| Formula | Space group | System | Theory | Remark | Result | observed |
|---|---|---|---|---|---|---|
| L12 Pt3Mn | Pm-3m | (111) surface, 9.1 Å film | PBE | - | mean nearest-neighbor separation 2.736 Å; slab thickness d between the centres of the outermost atoms 6.849 Å; shortest interatomic contact 2.714 Å | - |
| BaAlSi | No. 187 | substitutional Ga impurity at the Si site (GaSi), 25% Ga doping | AM05 | - | near-Fermi-level density of states (DOS, window half-width ≈ 0.4 eV) 0.538 states/eV per atom | - |
| Cd2SeTe (11-20) surface | No. 156 | 9.1 Å thick layer | PBE0@PBE | - | ionization energy 6.45 eV | - |
| NiFe | C2/m | (100) surface, 8.3 Å film | PBE | - | WF 4.85 eV | - |
| cubic barium metatitanate | - | - | PBEsol | - | shear modulus (VRH average) 117.9 GPa; Hill-averaged Young's modulus 289.4 GPa; single-crystal elastic constant C11 312.9 GPa; single-crystal elastic constant C12 109.0 GPa; single-crystal elastic constant C44 129.9 GPa; polycrystalline Poisson's ratio ν (Hill average) 0.227 | Young's modulus 120 GPa (cubic, ceramic, above Tc), C11 214 GPa (cubic), C12 140 GPa (cubic), C44 119 GPa (cubic); BaTiO3 (tetragonal, P4mm): shear modulus 67 GPa (293 K, polycrystal average from single-crystal data), Poisson's ratio 0.332 (polycrystal, 293 K) |
| NaKH2 | No. 123 | - | PBEsol | - | cell volume per atom 18.0 Å³ per atom | - |
| Au | Im-3m | (001) surface, 8.3 Å film | PBE | - | WF 4.89 eV | Au (fcc, Fm-3m): work function 5.47 eV (single crystal, (001) face) |
| Mg2SnS3 (10-10) surface | No. 164 | 9.8 Å thick layer | PBEsol | - | surface formation energy 0.78 J m⁻² | - |
| TiN | I4/mmm | neutral Ti vacancy, under +3% of biaxial strain in the (001) plane, 32-atom cell | LDA | - | near-Fermi-level density of states (DOS, window half-width ≈ 0.4 eV) 0.442 states/eV per atom | - |
| CaAu2Si2 | No. 69 | - | PBEsol | - | lattice parameter along the a axis 6.094 Å; unit cell dimension b 6.085 Å; lattice parameter c 9.990 Å; ρ_calc 8.790 g/cc; mean nearest-neighbor separation 2.590 Å; mean separation ⟨d⟩ between gold and its 4 closest neighbors 2.537 Å | - |
| hcp cobalt metal (0001) surface | No. 194 | 7.9 Å thick layer | EAM (force field) | - | surface formation energy 2.30 J m⁻² | Co (β (HCP), P63/mmc): mean surface energy 2.1 J/m² |
| indium mononitride (10-10) surface | - | 9.2 Å thick layer | r2SCAN+rVV10 | doubtful: it includes the strain energy of another functional's geometry | surface formation energy 1.62 J m⁻² | - |